First-principles data

With r2SCAN ΔSCF, we obtain for Cl on O's site next to Si on Zr's site in monoclinic ZrO2 (P21/c) (charge -1, on the O site with 3 Zr at 2.05 to 2.16 Å, atom: Cl with 4 Zr at 2.55 to 3.13 Å, 1 Si at 2.68 Å and 9 O at 2.78 to 3.09 Å, part of the defect) (remark: such values missed their lab check, which had only other elements) a core-level Cl 2p binding-energy shift (relative to Cl on O's site at charge +1) of -1.19 eV, an initial-state part of the Cl 2p shift (relative to Cl on O's site at charge +1) of -0.91 eV and a final-state (screening) part of the Cl 2p shift (relative to Cl on O's site at charge +1) of -0.28 eV.
With r2SCAN ΔSCF, we obtain for the Cl-Si pair (Cl_C–Si_C) in 4H-SiC (4H polytype, charge +3, on the C site with 4 Si at 1.89 Å, atom: Cl with 4 Si at 2.24 to 2.38 Å, part of the defect) (remark: such values missed their lab check, which had only other elements) a core-level Cl 2p binding-energy shift (relative to Cl on C's site at charge +3) of -0.13 eV, an initial-state part of the Cl 2p shift (relative to Cl on C's site at charge +3) of -0.09 eV and a final-state (screening) part of the Cl 2p shift (relative to Cl on C's site at charge +3) of -0.04 eV.